{"compound": "VSnSe₂S₂", "space_group": "No. 6", "system": "(1+1) SL", "method": "PBE+D3(BJ)", "average DOS within approximately ±0.4 eV of the Fermi level [states/eV per atom]": 0.517, "spin polarization P close to the Fermi level [%]": 41.13, "maximum local spin moment [Bohr magnetons]": 0.862}